First-principles data

alpha-quartz silica (P3$_2$21), substitutional sulfur on the oxygen site (S$_{O}$), C1 geometry, q = +1
functional: PBEsol at r2SCAN's lattice
mean S–Si distance (defect S to 2 Si neighbours): 2.167 Å